formula, space group, system, theory, electronic DOS in a window of about ±0.2 eV centered on the Fermi energy [states/eV per atom]
YTiPt₆, "P4/mmm, #123", sheared by +1.12% between the [110] and [001] axes, LDA, 0.492